Simulation summary

At the r2SCAN meta-GGA level, the Si–O complex (Si_Al–O_i) in corundum (Al2O3) (ground-state configuration in each charge state) (remark: not checked against measurements) shows a relaxation volume (charge -3, Fermi level at the valence band top) of 21.3 Å³, a relaxation volume (charge -3, Fermi level at the conduction band bottom) of -2.6 Å³, a slope of the formation energy with tensile biaxial strain in the (001) plane (charge -3, Fermi level at the valence band top) of -945 meV/%, a slope of the formation energy with tensile strain under uniaxial stress along [100] (charge -3, Fermi level at the valence band top, minimum over orientations) of -339 meV/% and a slope of the formation energy with tensile strain under uniaxial stress along [100] (charge -3, Fermi level at the valence band top, maximum over orientations) of -326 meV/%.

According to scalar-relativistic Hartree-Fock, a neutral Ne atom interacting with a neutral Cl atom in vacuum (lowest-energy spin-unrestricted solution found) (remark: unlike r2SCAN's) has a net number of unpaired spins (0.125 Å apart) of 1, a net number of unpaired spins (0.15 Å apart) of 1, a net number of unpaired spins (0.2 Å apart) of 1, a net number of unpaired spins (0.35 Å apart) of 3 and a net number of unpaired spins (0.4 Å apart) of 3.

According to rev-vdW-DF2, atomic C adsorbed on Al/Ni-terminated NiAl(110) precovered with 8.5 CO per nm² (A = 0.94 nm²) (remark: this method missed its lab check on clean surfaces; the surface itself rearranges) has a formation energy (against CH4(g) and H2(g)) of 3.24 eV and a change in adsorption energy from the clean surface (positive if weaker) of 1.23 eV.

According to scalar-relativistic ωB97M-V, a neutral N atom interacting with a neutral Cu atom in vacuum (lowest state found, referenced to the free atoms) (remark: not checked against measurements) has an interaction energy (0.125 Å apart) of 9781.9 eV, an interaction energy (0.15 Å apart) of 7066.5 eV, an interaction energy (0.2 Å apart) of 4000.1 eV, an interaction energy (0.25 Å apart) of 2472.0 eV, an interaction energy (0.3 Å apart) of 1642.4 eV and an interaction energy (0.35 Å apart) of 1147.3 eV.

According to r2SCAN meta-GGA, an In atom (bonded to 5 O; 3.46 Å from the defect) at interstitial H (charge -1; as a hydroxyl; nearest metals Zn at 2.6 Å, Zn at 2.7 Å, In at 2.7 Å, Ga at 3.1 Å and Ga at 3.3 Å) in non-crystalline InGaZnO4 (remark: such values missed their lab check, which had only other elements; a learned potential made the glass; metals trap two of the electrons, and in HSE06 such forms are almost never as stable as charge +1; includes a lasting rearrangement of the glass) has a quadrupole coupling C_Q of ¹¹⁵In of -255 MHz and a field-gradient asymmetry η of 0.89.

According to r2SCAN meta-GGA, an O atom (bonded to 3 Ga; 2.55 Å from the defect) at interstitial H (charge +1; as a hydroxyl; nearest metals Ga at 2.4 Å, Ga at 2.5 Å, Ga at 2.6 Å, Ga at 2.6 Å and Ga at 2.7 Å) in non-crystalline Ga2O3 (remark: such values missed their lab check; a learned potential made the glass) has a quadrupole coupling C_Q of ¹⁷O of 6.87 MHz and a field-gradient asymmetry η of 0.15.

At the r²SCAN+rVV10//rev-vdW-DF2 level, N2H4* decomposition to 2 NH2* on the (0001) surface of ruthenium already carrying 1.3 cyclopentadienyl (Cp) groups per square nanometer (A = 1.59 nm²) (remark: the same calculation in rev-vdW-DF2 missed its lab check on clean surfaces' barriers) shows an activation barrier from the adsorbed reactant of 0.35 eV and a reverse activation barrier from the separately adsorbed products of 2.36 eV.

At the r2SCAN meta-GGA level, a Ga atom (bonded to 5 O; 3.25 Å from the defect) at interstitial H (charge -1; as a hydroxyl; nearest metals In at 2.6 Å, In at 2.7 Å, In at 2.8 Å, In at 2.9 Å and In at 3.1 Å) in In-Ga-O in the amorphous phase (In:Ga at. ratio 3:1) (remark: not checked against measurements; a learned potential made the glass; it may ionize in a larger cell; metals trap two of the electrons, and in HSE06 such forms are almost never as stable as charge +1; without the cell's charged background, about 0.2 eV higher per unit of positive charge; with the core hole its sign may differ) shows an initial-state Ga 1s binding-energy shift (relative to its element's mean in the defect-free film) of 0.02 eV and an initial-state Ga 1s binding-energy shift (relative to the same atom without the defect) of -0.01 eV.